First-principles data

Formula; System; Theory; Remark; Fermi contact term for ¹¹⁵In [MHz]; ¹¹⁵In A-tensor principal value (smallest by absolute value) [MHz]; ¹¹⁵In hyperfine coupling tensor principal component (intermediate in magnitude) [MHz]; Largest-magnitude eigenvalue of the In-115 hyperfine matrix [MHz]
amorphous InGaZnO4 with a low mass density of 5.24 g cm⁻³; "In atom (neighbours O at 2.03, 2.09, 2.14, 2.19 and 2.34 Å; H at 2.29 Å; nearest metal Ga at 2.99 Å; 2.29 Å from the defect) at interstitial H (charge 0; as H on metal; nearest metals In at 2.3 Å, Ga at 3.1 Å, In at 3.1 Å, Zn at 3.2 Å and In at 3.2 Å)"; DFT-r2SCAN; "a learned potential made the glass; this method's Ga and In couplings were 30 to 70% too small in two measured radicals; the isotropic part lacks core polarization; this form is never the stable one in HSE06"; -272; -251; -283; -283